DFT results

WC predicts that Al4PAs3 (space group P3m1) has a hole mass (harmonic mean over directions) of 0.311 m_e.